With r²SCAN+rVV10, we obtain for CHF3 adsorbed on hydroxylated monoclinic ZrO2(-111), with 4.5 bridging OH per nm² (coverage 0.75 per nm², intact) a minimum F-Zr distance between adsorbate F and surface Zr of 2.58 angstrom, a largest change in C-F bond length on adsorption of 0.032 angstrom and a largest change in C-H bond length on adsorption of -0.004 angstrom.